Calculated properties

Compound; Space group; System; Functional; Remark; Result
amorphous In-Ga-Zn oxide (In:Ga:Zn = 1:4:1); -; "O atom (bonded to 3 Ga; 2.82 Å from the defect) at an O vacancy (charge 0; the missing O was bonded to 2 Ga and 1 Zn; nearest metals Ga at 1.5 Å, Ga at 1.6 Å, Zn at 2.7 Å, Ga at 3.0 Å and Ga at 3.5 Å)"; r²SCAN; "such values missed their lab check; a learned potential made the glass"; "C_Q(¹⁷O) 6.28 MHz; asymmetry parameter of the nuclear quadrupole interaction 0.05"
rearranged bare (0001) surface of β-Si3N4 after bromine replaces 4.0 nitrogen atoms per square nanometer in a ratio of 3 Br to one N; -; 1.50 nm² cell; rev-vdW-DF2//r²SCAN+rVV10; a rebuilt layer, which a real surface needn't reach; change in vacuum level on surface modification, aligned to the potential in the slab interior 0.11 eV
OH adsorbed on amorphous Ta2O5 with 4.7 OH per nm²; -; coverage 0.79 per nm², reacted: OH2 (with H from the surface, unbound); RPBE-D3//r²SCAN+rVV10; "not checked against measurements; one small patch, and a learned potential made the glass; the surface is metastable, as it has a lower form; other products may be lower"; reactive chemisorption energy, gas-phase reference (negative = exothermic) -1.44 eV
surface-hydroxylated m-HfO2(-111) (2.3 OH_t and 2.3 OH_br per nm²); -; "O atom (in C5CrO5; bonded to C; O-C 1.14 Å; one of 2 alike) of the adsorbed product of the step Cr(CO)6 → Cr(CO)5* + CO, coverage 0.76 per nm²"; PBEsol ΔSCF on r²SCAN+rVV10 geometries; "not checked against measurements; the product may have lower forms; less sure, as electrons probably drifted into a level that the hole pulls down"; O 1s binding energy shift relative to O bonded to C in gas-phase Cr(CO)6 -1.12 eV
germanium-I; -; substitutional gold dopant (AuGe), at the measured lattice, charge 0, spin 1/2, about Cs symmetry, nucleus: Au with 4 Ge at 2.42 to 2.48 Å, part of the defect, 2.48 Å from the atom with the most spin; r²SCAN on HSE06 geometries; sensitive to the k-mesh; integrated spin magnetization in the atom's Voronoi volume 0.143 electrons
In-Ga-O in the amorphous phase (In:Ga at. ratio 1:1); -; "O atom (bonded to 1 In and 1 Ga; to 1 In and 2 Ga without the defect; 3.29 Å from the defect) at an O vacancy holding one H (charge +1; as H on metal; the missing O was bonded to 2 In and 1 Ga; nearest metals Ga at 1.7 Å, In at 2.2 Å, In at 2.3 Å, In at 3.6 Å and In at 3.7 Å)"; r²SCAN; "not checked against measurements; a learned potential made the glass; without the cell's charged background, about 0.2 eV higher per unit of positive charge; with the core hole its sign may differ"; "initial-state oxygen 1s core-electron binding energy minus its mean value in the film without defects 0.04 eV; defect-induced initial-state shift in the O 1s binding energy of the same atom 0.09 eV"
alpha-alumina; R-3c, No. 167; vacancy–hafnium defect pair (VAl–HfAl), charge +2, spin 2, about C1 symmetry, nucleus: O with 3 Al at 1.89 to 1.96 Å, 3.22 Å from the atom with the most spin; r²SCAN on HSE06 geometries; the ground state is unsure; "¹⁷O quadrupole coupling constant -12.0 MHz; integrated spin magnetization in the atom's Voronoi volume 0.742 electrons"
otherwise H-covered diamond(001)-2×1; -; "reaction PH2* → PH* + H* (decomposition of an adsorbed fragment; the group's H moves to a surface C atom that is bonded to its site) at the two atoms of one dimer (C-PH2 and bare C), 1.01 nm² cell"; transition-state theory on ωB97M-V//r²SCAN+rVV10; r2SCAN+rVV10 missed its lab check on barriers; "decadic logarithm of the kinetic constant for passing over the barrier, k in s⁻¹, at 700 °C 9.1; decadic logarithm of the kinetic constant for passing over the barrier, k in s⁻¹, at 900 °C 9.8; decadic logarithm of the kinetic constant for passing over the barrier, k in s⁻¹, at 1100 °C 10.3"
P21/c Hf0.5Zr0.5O2 with 6.25% of the cations replaced by Al and 6.25% by P; -; stress-free, one quasi-random Hf14Zr14Al2P2O64 cell; r²SCAN+rVV10; a more distorted form of the stress-free monoclinic phase is lower; "average low-frequency dielectric constant at constant strain 17.5; smallest principal component of the clamped static dielectric tensor 15.0; intermediate principal component of the static permittivity tensor (clamped) 17.4; largest principal static relative permittivity ε^S 20.1"
In-Ga-O in the amorphous phase (In:Ga at. ratio 1:2); -; "H atom (neighbours Ga at 1.58 Å (which has 3 O); nearest O at 2.69 and 2.90 Å) at an O vacancy holding one H (charge 0; as H on metal; the missing O was bonded to 1 In and 2 Ga; nearest metals Ga at 1.7 Å, In at 2.1 Å, Ga at 2.4 Å, In at 3.0 Å and Ga at 3.6 Å)"; LAK on r²SCAN geometries; "a learned potential made the glass; it may ionize in a larger cell; this form is never the stable one in HSE06"; s-projected atomic spin population (PAW sphere) 0.018 electrons
a shorted capacitor of polar (Pca21) Hf0.5Zr0.5O2 (001) between Ta-ended TaN(111) electrodes; -; 8 cation planes thick, ordered alloy, rock-salt TaN strained to fit the film, abrupt single-domain model, polarization counted from cubic fluorite, with 1/2 O removed and 1/2 N added for each outermost cation at its top interface, polarized toward the top interface; PBEsol on r²SCAN+rVV10 geometries; "not checked against measurements; an electrode reconstructed; a band edge is near the Fermi level in r2SCAN+rVV10, so carriers may spill into the film; electrons in the film probably pin an interface's barrier; an electrode reconstructed in the reference capacitor"; n-type Schottky barrier shift at the top interface with respect to the stoichiometric case -1.40 eV
amorphous La2O3; -; reaction La-O + NH3 → La-NH2 + H-O of one molecule with one La-O bond, lowest found in a search over such bonds; r²SCAN+rVV10; "this method missed its lab check on reaction energies; a learned potential made the glass; the search is unsure in glasses with a metal; the attacked bond doesn't fully break"; ΔE_rxn (vs. free molecule + empty glass, negative = favourable) -0.95 eV
transition state in the aqueous oxidation of the Si-H bond of SiH(CH3)2-H (a cluster model of hydrogen-rich SiC or SiCO) by H2O2; -; "3 further explicit waters, etchant at 1 mol/L, one-step oxidation; at this point: Si-O forms, H-O forms, Si-H breaks and O-O breaks"; B3LYP-D4/C-PCM; -; "interatomic distance r(Si-H) for the bond to the departing group 1.549 Å; imaginary frequency (absolute value) 554 cm^-1; length of the forming Si–O bond 1.938 Å; ∠(incoming group···central atom–leaving group) 62 °"
the reaction SiH3CH3* → CH3* + SiH3* on Si-terminated MnP-type RhSi(011) (axes b < a < c) precovered with 10.1 F per nm²; -; 1.58 nm² cell; harmonic transition-state theory on RPBE//rev-vdW-DF2; "the surface itself rearranges; the layer rearranges into a lower form than its reference; the layer has a lower arrangement that the search missed; the saddle has no imaginary mode on a rigid slab; counts from the reactant's rearranged layer; the top may be too high, as its layer is in a higher form than the reactant's; may include a further rebuilding of the surface; the reactant is unbound in this method, so this means little"; "log10 k_fwd (s⁻¹) at 200 °C -8.8; log10 k_fwd (s⁻¹) at 300 °C -5.3; log10 k_fwd (s⁻¹) at 400 °C -2.8"
Si dangling bond back-bonded to three C atoms near the interface of SiO2 on the polar (0001) and (000-1) faces of 4H-SiC; -; 0.8 Å into the 4H-SiC from interface 1, the Si face, (0001), of 4H-SiC against SiO2, total charge 0, reaction: Si-F + H2O → Si-OH + HF; r²SCAN; "one path at one site in one model; only H's modes are counted, with one too many at the saddle; not checked against measurements"; "zero-point energy of the transition state minus that of the reactant state, with hydrogen -0.069 eV; ΔZPE of the forward barrier for D -0.049 eV; ZPE correction to the reverse activation energy (H) -0.036 eV; zero-point energy correction to the reverse barrier for deuterium -0.025 eV; ZPE correction to the reaction energy (H) -0.033 eV; reaction ZPE change, products minus reactants, with D -0.023 eV"
CH3OH on chd-precovered Ru(0001) (1.9 chd/nm²); -; 1.59 nm² cell, chd: 1,3-cyclohexadiene; r²SCAN+rVV10//rev-vdW-DF2; "the same calculation in rev-vdW-DF2 missed its lab check on clean surfaces; the clean surface's cell may differ in width"; shift in adsorption energy vs. the clean surface (positive if weaker) 0.21 eV
amorphous SiO2 with a surface OH density of 4.1 nm⁻²; -; reaction O-H* + Si3H8 → O-SiH2(SiH3)* + SiH4 (first ligand exchange), 1.45 nm² cell; HSE06-D3(BJ)//r²SCAN+rVV10 with a ωB97M-V cluster correction; "r2SCAN+rVV10 missed its lab check on barriers; one patch of a glass that a learned potential made"; "reaction barrier with respect to the adsorbed initial state 2.00 eV; ΔETS (vs. separated reactants) 1.17 eV; reverse energy barrier from the product state before desorption 2.68 eV; overall energy barrier including desorption (largest rise from any state to a subsequent one) 2.00 eV"
amorphous In-Ga-Zn oxide (In:Ga:Zn = 5:1:3); -; nearest metal to an H on metal at an O vacancy holding one H (charge +1); LAK ΔSCF on r²SCAN geometries; "not checked against measurements; a learned potential made the glass; without the cell's charged background, about 0.2 eV higher per unit of positive charge; some sites include a lasting rearrangement of the glass"; "mean Zn 2p core-level binding-energy shift over 6 Zn sites (relative to the Zn mean in the defect-free film) 0.55 eV; minimum Zn 2p core-level shift (CLS) across 6 Zn sites, referenced to the mean Zn binding energy in the defect-free film 0.36 eV; Zn 2p BE shift vs. the defect-free film's Zn mean (highest of 6 sites occupied by Zn) 0.88 eV"
Ga2O3 bulk; C2/m; etch reaction 1/2 Ga2O3(s) + 3 HCl(g) + NMe3(g) → GaCl3(NMe3)(g) + 1.5 H2O(g); rev-vdW-DF2//r²SCAN+rVV10; only r2SCAN+rVV10 has a lab check's verdict; overall reaction energy, normalized per atom removed -1.76 eV
additional zinc atom in the amorphous Mo2C matrix; -; relaxed from the largest voids, mean over sites; r²SCAN; "this method missed its lab check; a learned potential made the glass; single hops understate the barrier to diffusion"; "Em of the easiest single hop 1.39 eV; E_sol(TS) of the lowest-barrier hop, ref. bulk Zn 2.96 eV"
O interstitial near the interfaces of HfO2 on SiO2 on Si(110); -; 3.5 Å into the amorphous HfO2 from interface 3, the second interface of SiO2 with HfO2, bonded to 1 Hf + 1 Si at charge 0, bonded to 2 Hf + 1 Si at charge -2; HISS; "one site in one model; shallow levels aren't counted; the defect moves or rebonds away from this site; its depth differs with its charge"; "ground-state charge state in the p-type limit (EF at the Si VBM) 0.00 e; stable charge q with the Fermi energy at the bottom of the Si conduction band -2 e"
amorphous In-Zn oxide (In:Zn = 1:1); -; "Zn atom (bonded to 4 O; 3.28 Å from the defect) at an O vacancy with one H 4.1 Å away (charge -1; as H on metal; the missing O was bonded to 2 In and 2 Zn; the metals nearest to the vacant site are Zn at 1.6 Å, In at 1.8 Å, In at 2.5 Å, In at 3.1 Å and Zn at 3.3 Å)"; r²SCAN; "not checked against measurements; a learned potential made the glass; metals trap two of the electrons, and in HSE06 such forms are almost never as stable as charge +1; without the cell's charged background, about 0.2 eV higher per unit of positive charge; with the core hole its sign may differ"; "initial-state zinc 1s core-electron binding energy minus its mean value in the film without defects 0.19 eV; defect-induced initial-state shift in the Zn 1s binding energy of the same atom -0.05 eV"
Ga-Zn-O in the amorphous phase (Ga:Zn at. ratio 2:1); -; "Ga atom (bonded to 4 O; 4.00 Å from the defect) at interstitial H (charge +1; as a hydroxyl; nearest metals Ga at 2.5 Å, Zn at 2.6 Å, Ga at 3.2 Å, Zn at 3.3 Å and Ga at 3.3 Å)"; LAK on r²SCAN geometries; "such values missed their lab check; a learned potential made the glass; includes a lasting rearrangement of the glass; the sign means little, as η is near 1"; quadrupole interaction constant C_Q of the ⁷¹Ga nucleus -6.1 MHz
hexagonal molybdenum phosphide (MoP); P-6m2, No. 187; chlorine diffusing interstitially, on the way Cl takes a site of P and pushes that atom out, in the slowest direction, within the (001) plane; r²SCAN+rVV10 + harmonic transition-state theory on rescaled r²SCAN geometries and vibrations; "not checked against measurements; the small cell strains the saddle, raising its energy; one saddle of the network is mostly a move of host atoms, with an assumed prefactor; most of the impurity would be trapped at vacancies, so a measured diffusivity would be lower; reaching this path from the most stable site may cost more"; "log₁₀[D(100 °C)/(m² s⁻¹)] -43.0; log₁₀[D(400 °C)/(m² s⁻¹)] -26.4; log₁₀[D(800 °C)/(m² s⁻¹)] -18.7; apparent activation energy of the diffusion coefficient at 400 °C 2.76 eV; log₁₀ of the diffusivity prefactor in m²/s at 400 °C -5.7"
near-interface O vacancy in a-Al2O3/β-Ga2O3(-201); -; 1.4 Å into the amorphous Al2O3 from interface 1, at a site bonded to 3 Al, Fermi level at the VBM of β-Ga2O3, against O2 molecules; HISS; "one site in one model; a lower structure may be missing; not checked against measurements"; formation energy, charge state +2 -1.86 eV
gaseous Y(iPr-fmd)2; -; name: bis(N,N'-diisopropylformamidinato)yttrium; G0W0@ωB97X-D3(BJ)//ωB97X-D3(BJ); not checked against measurements; "BE of occupied level 7 (levels counted from the highest, degeneracies grouped) 11.6 eV; BE of occupied level 8 (levels counted from the highest, degeneracies grouped) 12.1 eV; BE of occupied level 9 (levels counted from the highest, degeneracies grouped) 12.2 eV; BE of occupied level 10 (levels counted from the highest, degeneracies grouped) 12.4 eV; BE of occupied level 11 (levels counted from the highest, degeneracies grouped) 12.8 eV; BE of occupied level 12 (levels counted from the highest, degeneracies grouped) 13.2 eV"
HZO (HfZrO4); Pc, No. 7; hydrogen–gallium defect pair (H_{i}–Ga_{Hf}), polar orthorhombic phase, Hf and Zr in alternate (001) planes, charge -1, spin 1/2, about C1 symmetry, nucleus: O with 1 H at 1.02 Å, 2 Zr at 2.17 to 2.29 Å and 1 Hf at 2.19 Å, 2.91 Å from the atom with the most spin; HSE; this charge is never the stable one; "isotropic part of the ¹⁷O hyperfine tensor -76.3 MHz; uniaxial hyperfine constant b of the oxygen-17 nucleus (A∥ = a + 2b) -14.2 MHz; ¹⁷O quadrupole coupling constant -5.16 MHz; nuclear quadrupole coupling asymmetry η 0.32; integrated spin magnetization in the atom's Voronoi volume 0.089 electrons; s-projected spin magnetization within the atom's PAW sphere 0.008 electrons"
diffusion of the pair of substitutional Mn and a vacancy on Al sites along the (211) twin boundary in θ-CuAl2; -; -; GGA-PBEsol; not checked against measurements; energy change on moving the defect from bulk CuAl2 to the boundary (negative if energetically favourable) -0.67 eV
adsorbate-free cubic-phase TaN(100) with structural distortion; -; "O atom (bonded to C, and to Ta of the surface; one of 2 alike) of intact adsorbed CO2, coverage 0.65 per nm²"; r²SCAN on r²SCAN+rVV10 geometries; "the thin slab distorts; the surface is metastable, as it has a lower form; a bond of the surface opens"; "Bader charge on O in the ground state -1.12 e; QTAIM charge of O in the presence of the core hole, including the hole's charge -0.70 e; adsorbate Bader electron gain in the core-hole state (overstates charge transfer) 0.70"
Pca2₁ HfO2 with 6.25% Nd on cation sites, compensated by vacancies on 1.56% of O sites; -; (111) film at 0% biaxial strain, one quasi-random Hf30Nd2O63 cell, uniform polarization reversal through the tetragonal structure; r²SCAN; "not checked against measurements; the tetragonal structure is distorted"; "ferroelectric switching energy barrier 65.0 meV per formula unit; energy of the polarization-reversed state with respect to the starting state, for a fixed dopant arrangement 35.2 meV per formula unit; spontaneous polarisation along c, taken as half the switched charge 46.7 μC/cm²"
otherwise clean InAs(001) with the β2(2×4) reconstruction; -; "reaction AsH3(g) + CH3* → AsH2* + CH4(g) (exchange with a surface group; the molecule's H atom bonds to the surface group's C atom, and the rest of the molecule stays on the surface) at a surface In atom at the trench's edge, a neighbouring As bears H, 2.96 nm² cell"; r²SCAN+rVV10; not checked against measurements; "energy barrier measured from the adsorbed state 1.02 eV; energy of the transition state above the separated reactants 0.42 eV; energy barrier of the reverse surface reaction, from adsorbed products 1.39 eV; overall energy barrier including desorption (largest rise from any state to a later one) 1.02 eV"
OSG (SiCOH) with one methyl group per three Si atoms (modeled as Si30C10O55H30); -; reaction Si-CH3 + H2S → Si-SH + CH4 of one molecule with one Si-CH3 bond, at one 1.84 Å bond picked for a low product, with the attacked Si bonded to 3 O and 1 C, and the leaving C to 3 H and 1 Si at angles of 110°, 111° and 112° to the bond, before the molecule comes; r²SCAN+rVV10; the glass is a bond-switching model; "Bader effective charge of the Si being attacked 3.15 e; leaving C Bader charge -0.78 e"